Computed values

monoclinic Ga1 In2 Sn3 (space group C2/m, no. 12)
functional: r²SCAN
ε_2^inter(0.5 eV): 180
ε_2^inter(0.75 eV): 74
ε_2^inter(1 eV): 52
ε_2^inter(1.25 eV): 60
ε_2^inter(1.5 eV): 39
ε_2^inter(2 eV): 14

orthorhombic Cs1 F5 Hg1 (space group Imma, no. 74)
functional: r²SCAN
bulk modulus: 19.7 GPa

Mo3Mn (space group Pm-3n)
functional: r²SCAN
Curie–Weiss θ: -739 K

cubic Ca1 Cu4 In1 (space group F-43m, no. 216)
functional: r²SCAN
remark: metallic, and in good metals electrons carry most of the heat
electronic thermal conductivity κ_e at 300 K estimated using the Wiedemann-Franz law: 51 W/m-K
Pugh ratio (K/G): 2.34
longitudinal wave speed c_L: 4.57 km s⁻¹
transverse acoustic velocity: 2.39 km s⁻¹
average sound velocity: 2.67 km s⁻¹
Debye temperature: 319 K
amorphous limit of the lattice thermal conductivity: 0.84 W/m-K

tetragonal O1 Sc3 Sn1 (space group P4/mbm, no. 127)
functional: r²SCAN
distance between the nearest scandium and oxygen atoms: 2.21 Å
distance between the nearest scandium and tin atoms: 2.93 Å

BiAuCl6 (space group P-1)
functional: r2SCAN+rVV10
mean Bader charge on bismuth atoms: 1.77 e
mean Bader charge on gold atoms: 0.85 e
mean Bader charge on chlorine atoms: -0.44 e

cubic Ir1 Rh1 Si1 (space group F-43m, no. 216)
functional: r²SCAN
total DOS at the Fermi energy calculated with SOC: 0.76 per eV per atom
cohesion energy calculated with SO coupling: 6.06 eV/atom

Sr3VN3 (space group P63/m)
functional: r²SCAN
in-plane (ab) hole effective mass: 48 m_e
m_h* along c: 0.90 m_e

hexagonal Hf4 In1 Mg1 N2 (space group P-6m2, no. 187)
functional: r²SCAN
g(E_F): 0.43 per eV per atom

trigonal Ir1 Sr2 Zn6 (space group P-3m1, no. 164)
functional: r²SCAN
ε_2^inter(0.5 eV): 103
ε_2^inter(0.75 eV): 68
ε_2^inter(1 eV): 39
ε_2^inter(1.25 eV): 29
ε_2^inter(1.5 eV): 22
ε_2^inter(2 eV): 17

Sr2Mg15Ag2 (space group R-3m)
functional: r²SCAN
mean Bader charge on strontium atoms: 1.29 e
mean Bader charge on silver atoms: -1.53 e

Ca3FeAlZr2SiO12 (space group I-42d)
functional: r2SCAN+U
V_zz(Fe): -6.17 ×10²¹ V/m²
asymmetry parameter η of the Fe EFG tensor: 0.42
V_zz(Al): -1.63 ×10²¹ V/m²
asymmetry parameter η of the Al EFG tensor: 0.46
unsigned quadrupole coupling constant (QCC) of Al: 5.77 MHz
highest pure quadrupole resonance frequency of aluminum: 1.67 MHz

triclinic O24 P6 V1 W3 (space group P1, no. 1)
functional: r2SCAN+U
onset of opposite-spin states below the top of the valence band: 2.04 eV
energy of the other spin channel's band edge above the conduction band minimum: 0.54 eV

tetragonal Ba5 Ga4 Mg4 (space group I4/m, no. 87)
functional: r²SCAN
μ_0M: 0.036 T
DOS spin polarization at E_F: -30 %

triclinic Ba1 Cl8 H2 Sn1 (space group P-1, no. 2)
functional: r2SCAN+rVV10 shifted to the HSE06 gap
photon energy at which the direct absorption coefficient reaches 1 μm⁻¹: 4.14 eV
calculated absorption edge offset above E_g: 0.17 eV
photon energy at which the direct absorption coefficient reaches 10 μm⁻¹: 4.76 eV
direct contribution to the absorption coefficient at 589 nm: 0.00 per μm
ideal solar cell efficiency η (thickness L = 0.5 μm, direct absorption): 0.0 %

monoclinic Au2 Mg1 Pd2 (space group C2/m, no. 12)
functional: HSE06
calculated E_g: 0.00 eV

tetragonal ordered NbW0.8Mo0.2 (space group P4/mmm, no. 123)
functional: r²SCAN
plasma energy ħω_p: 7.69 eV
square root of the mean-square Fermi velocity: 8.44 ×10⁵ m/s
bulk resistivity × electron mean free path: 7.41 ×10⁻¹⁶ Ω m²
ω_p,min: 7.04 eV
maximum Drude plasma frequency: 8.00 eV
figure of merit ρλ along the optimal transport axis: 6.84 ×10⁻¹⁶ Ω m²

monoclinic Ni1 Si3 Y3 (space group C2/m, no. 12)
functional: r²SCAN
bulk modulus B_0: 99 GPa

monoclinic F6 Rb1 Tl3 (space group P2_1/c, no. 14)
functional: r²SCAN
V_zz(Rb): -5.63 ×10²¹ V/m²
asymmetry parameter η of the Rb EFG tensor: 0.24
unsigned quadrupole coupling constant (QCC) of Rb: 18.2 MHz
highest pure quadrupole resonance frequency of rubidium: 9.18 MHz

orthorhombic Ag5 Ga2 In1 (space group Immm, no. 71)
functional: r²SCAN
Ga 4s orbital occupancy per atom: 1.4
mean energy of the filled gallium 4s states measured from the Fermi level: -6.29 eV
Ga 4p orbital occupancy per atom: 2.4
mean energy of the filled gallium 4p states measured from the Fermi level: -3.74 eV

tetragonal As3 In4 Se1 (space group I-42m, no. 121)
functional: r2SCAN+rVV10
shear modulus G: 11.3 GPa
elastic modulus (E): 31.5 GPa
ν: 0.40
volumetric mass density: 5.37 g/cc
bulk modulus: 50.7 GPa
Ranganathan–Ostoja-Starzewski anisotropy index: 0.08

orthorhombic Cu1 La2 Rb1 Se4 (space group Cmcm, no. 63)
functional: r2SCAN+rVV10
occupied Cu 3d band centre relative to the VBM: -1.52 eV
Se 4p orbital occupancy per atom: 4.8
occupied Se 4p band centre relative to the VBM: -2.31 eV

monoclinic La1 Sb2 Te6 Tl3 (space group C2/m, no. 12)
functional: r2SCAN+rVV10
Sb 5s orbital occupancy per atom: 1.9
occupied Sb 5s band centre relative to the VBM: -8.70 eV
Sb 5p orbital occupancy per atom: 2.6
Te 5s orbital occupancy per atom: 1.8
occupied Te 5s band centre relative to the VBM: -10.77 eV
Te 5p orbital occupancy per atom: 4.4

orthorhombic Al6 Co5 Cr1 (space group Cmmm, no. 65)
functional: r²SCAN
stiffness matrix element C44: 147 GPa
stiffness matrix element C55: 149 GPa
stiffness matrix element C66: 78.9 GPa